Within r2SCAN+rVV10, ScBr2I (C2/m) is found to have an average of the 10 shortest interatomic distances from the Sc site of 3.186 Å.